{"formula": "RuIrCuAl", "sg": "P4mm", "xc": "DFT (LDA)", "density of states N(E) averaged over approximately E_F ± 0.2 eV [states/eV per atom]": 0.864, "average Fermi velocity [10⁵ m/s]": 2.746}
{"formula": "PtNi3Ge2Si2", "sg": "Pm", "xc": "DFT-PBEsol", "density of states N(E) averaged over approximately E_F ± 0.2 eV [states/eV per atom]": 0.296}
{"formula": "Ba2NbSnO6", "sg": "P4/mmm", "xc": "DFT-r2SCAN", "remark": "doubtful", "density of states N(E) averaged over approximately E_F ± 0.2 eV [states/eV per atom]": 0.253}
{"formula": "InIrTh", "sg": "No. 189", "xc": "DFT-PBEsol", "density of states N(E) averaged over approximately E_F ± 0.2 eV [states/eV per atom]": 0.688}
{"formula": "gamma′-Fe3NNi", "xc": "revTPSS", "density of states N(E) averaged over approximately E_F ± 0.2 eV [states/eV per atom]": 0.841, "spin polarisation in the vicinity of the Fermi level [%]": -64.60, "largest atomic spin magnetic moment [μ_B]": 2.423}
{"formula": "shandite-type Ni3Sn2S2", "sg": "R-3m", "xc": "DFT-PBE", "density of states N(E) averaged over approximately E_F ± 0.2 eV [states/eV per atom]": 0.520}
{"formula": "FeNiPbZn", "sg": "No. 99", "xc": "DFT-PBEsol", "density of states N(E) averaged over approximately E_F ± 0.2 eV [states/eV per atom]": 0.850, "average Fermi velocity [10⁵ m/s]": 2.368, "spin polarisation in the vicinity of the Fermi level [%]": -59.80, "largest atomic spin magnetic moment [μ_B]": 2.594}
{"formula": "B2HfTa", "sg": "No. 123", "xc": "DFT-r2SCAN", "density of states N(E) averaged over approximately E_F ± 0.2 eV [states/eV per atom]": 0.298, "average Fermi velocity [10⁵ m/s]": 8.280}